DFT results

Q: What does r2SCAN give for orthorhombic MgPd5Al6 in Cmmm, #65?
A: The ratio of absorption cross-section to particle volume for a small sphere suspended in water at wavelengths of 400 to 700 nm is 21 μm²/μm³ and the ratio of absorption cross-section to particle volume for a small sphere suspended in water at wavelengths of 700 to 1350 nm is 7.3 μm²/μm³.

Task: estimate the r2SCAN result for orthorhombic YB2C in Pbam, #55.
Answer: ratio of absorption cross-section to particle volume for a small sphere suspended in water at wavelengths of 400 to 700 nm 23 μm²/μm³ and ratio of absorption cross-section to particle volume for a small sphere suspended in water at wavelengths of 700 to 1350 nm 10 μm²/μm³

Q: What does r2SCAN give for rhombohedral Y8GeSi3Se4 in R-3m, #166?
A: The ratio of absorption cross-section to particle volume for a small sphere suspended in water at wavelengths of 400 to 700 nm is 16 μm²/μm³ and the ratio of absorption cross-section to particle volume for a small sphere suspended in water at wavelengths of 700 to 1350 nm is 6.5 μm²/μm³.

Q: What does r2SCAN give for CaPd2Cu3 in P6/mmm?
A: The ratio of absorption cross-section to particle volume for a small sphere suspended in water at wavelengths of 400 to 700 nm is 22 μm²/μm³ and the ratio of absorption cross-section to particle volume for a small sphere suspended in water at wavelengths of 700 to 1350 nm is 6.6 μm²/μm³.

Task: estimate the r2SCAN result for tetragonal Y2Pd4InGa3 in P-4m2, #115.
Answer: ratio of absorption cross-section to particle volume for a small sphere suspended in water at wavelengths of 400 to 700 nm 27 μm²/μm³ and ratio of absorption cross-section to particle volume for a small sphere suspended in water at wavelengths of 700 to 1350 nm 4.6 μm²/μm³

Task: estimate the r2SCAN+rVV10 result for tetragonal Ba4Pd in I4/mmm, #139.
Answer: ratio of absorption cross-section to particle volume for a small sphere suspended in water at wavelengths of 400 to 700 nm 42 μm²/μm³ and ratio of absorption cross-section to particle volume for a small sphere suspended in water at wavelengths of 700 to 1350 nm 9.0 μm²/μm³

Q: What does r2SCAN give for tetragonal CaCo2Ga2B in P4/mmm, #123?
A: The ratio of absorption cross-section to particle volume for a small sphere suspended in water at wavelengths of 400 to 700 nm is 15 μm²/μm³ and the ratio of absorption cross-section to particle volume for a small sphere suspended in water at wavelengths of 700 to 1350 nm is 8.0 μm²/μm³.

Task: estimate the r2SCAN result for cubic Fr2KZnF6 in Fm-3m, #225.
Answer: ratio of absorption cross-section to particle volume for a small sphere suspended in water at wavelengths of 400 to 700 nm 10 μm²/μm³ and ratio of absorption cross-section to particle volume for a small sphere suspended in water at wavelengths of 700 to 1350 nm 2.4 μm²/μm³